{"formula": "melt-quenched amorphous indium tungsten oxide (In0.89W0.11O1.665)", "xc": "r²SCAN+rVV10", "remark": "a learned potential made the glass", "Cahill–Pohl κ_min at 300 K [W/mK]": 0.83, "Cahill-Pohl minimum thermal conductivity at high temperature [W/mK]": 0.92, "longitudinal sound speed cL [km s⁻¹]": 4.65, "transverse speed of sound [km s⁻¹]": 2.30}
{"formula": "amorphous Sn79Al7In7Zn7 oxide", "xc": "r²SCAN+rVV10", "remark": "a learned potential made the glass", "Cahill–Pohl κ_min at 300 K [W/mK]": 0.99, "Cahill-Pohl minimum thermal conductivity at high temperature [W/mK]": 1.1, "longitudinal sound speed cL [km s⁻¹]": 5.40, "transverse speed of sound [km s⁻¹]": 2.74}
{"formula": "melt-quenched amorphous Hf0.93Pb0.07Ox", "xc": "r²SCAN+rVV10", "remark": "a learned potential made the glass", "Cahill–Pohl κ_min at 300 K [W/mK]": 0.89, "Cahill-Pohl minimum thermal conductivity at high temperature [W/mK]": 0.98, "longitudinal sound speed cL [km s⁻¹]": 4.66, "transverse speed of sound [km s⁻¹]": 2.44}
{"formula": "melt-quenched amorphous zirconium hafnium aluminum oxynitride (Zr0.69Hf0.24Al0.07O0.786N0.786)", "xc": "r²SCAN+rVV10", "remark": "a learned potential made the glass", "Cahill–Pohl κ_min at 300 K [W/mK]": 1.0, "Cahill-Pohl minimum thermal conductivity at high temperature [W/mK]": 1.2, "longitudinal sound speed cL [km s⁻¹]": 5.85, "transverse speed of sound [km s⁻¹]": 3.09}